| formula | system | method | remark | result |
|---|---|---|---|---|
| α-cristobalite SiO2(101) surface with 4.9 single silanol groups per nm² | band of the antisymmetric C-H stretch of CH3 bonded to N (the higher in wavenumber of 2 such; 6 modes per cell) at the reacting site after the step Ge-O-H* + Hf(NMe2)4 → Ge-O-Hf(NMe2)3* + HNMe2 (earlier: GeCl4 binds at O-H and loses Cl as HCl, then H2O replaces the grafted group's Cl with OH, releasing HCl (three times)), 1.6 nm² cell | rev-vdW-DF2 | such values missed their lab check in r2SCAN+rVV10; the product may have lower forms | harmonic vibrational frequency (intensity-weighted average) 2987 cm⁻¹ |
| OH/NH-terminated β-Si3N4(0001) (6.0 OH nm⁻², 6.0 NH nm⁻²) | band of the symmetric N-C stretch of CH3 bonded to N (3 modes per cell) at the reacting site after the step O-H* + Hf(NMe2)4 → O-Hf(NMe2)3* + HNMe2, 1.5 nm² cell | DFT-PBEsol | such values missed their lab check in r2SCAN+rVV10; the product may have lower forms | harmonic vibrational frequency (intensity-weighted average) 950 cm⁻¹ |
| otherwise H-passivated (110) surface of Si | band of the Ge-H stretch of GeH bonded to Ge and two Si (one mode per cell) at the reacting site after the step PH3(g) → PH2* + H* (at two bonded surface atoms (bare Ge and bare Ge)), 1.3 nm² cell | rev-vdW-DF2 | the product may have lower forms | harmonic wavenumber 1972 cm⁻¹ |
| ferroelectric orthorhombic hafnium dioxide | complex formed by O-site C and Hf-site Si (C(O)–Si(Hf)), charge +4, at a 4-fold site of O, C1 symmetry, local vibrational mode: the 3rd highest of 5 | DFT-r2SCAN | its lab check passed, but had no case like this | harmonic wavenumber 904 cm⁻¹; harmonic wavenumber for ²⁸Si → ³⁰Si isotopic substitution at the Si atom of the defect 894 cm⁻¹; harmonic LVM frequency with one ¹⁶O located 1.66 Å from the defect Si replaced by ¹⁸O 890 cm⁻¹ |
| amorphous InGaZnO4 surface with 6.9 OH groups per nm² | gain peak (mostly the O-H stretch of weakly hydrogen-bonded OH bonded to two Zn) in the infrared difference spectrum (after less before, reacting groups only, field normal to the surface, 20 cm-1 line width) of the step O-H* + O-AlCl2* → (O)2AlCl* + HCl (earlier: AlCl3 monomer binds at O-H and loses Cl as HCl), 1.2 nm² cell | r2SCAN+rVV10 | such values missed their lab check in r2SCAN+rVV10; one small patch, and a learned potential made the glass; other bonds also changed, which the equation doesn't show; the product may have lower forms | harmonic wavenumber 3638 cm⁻¹ |